First-principles data

the gas-phase dissociative electron attachment e⁻ + Cu(NEtMe) → Cu + NEtMe⁻ was studied in B2GP-PLYP-D3(BJ)//ωB97X-D3(BJ) (remark: not checked against measurements), where its thermochemical reaction threshold ΔE(0 K) equals 1.39 eV.
the gas-phase dissociative electron attachment e⁻ + BH2(NMe2) → BH2⁻ + NMe2 was studied in CCSD(T)//ωB97X-D3(BJ) (remark: not checked against measurements; a ground state's spin is unsure), where its thermochemical reaction threshold ΔE(0 K) equals 5.42 eV.